compound, functional, remark, BDE at 298 K [kJ mol⁻¹]
the gas-phase reaction Zr(NiPr2)(OMe)3 → Zr(OMe)3 + NiPr2, CCSD(T)//PBE0-D3(BJ), not checked against measurements, 360.4
the gas-phase reaction IrCp(CO)2 → IrCp(CO) + CO, ωB97M(2)//PBE0-D3(BJ), not checked against measurements; a ground state's spin is unsure, 296.4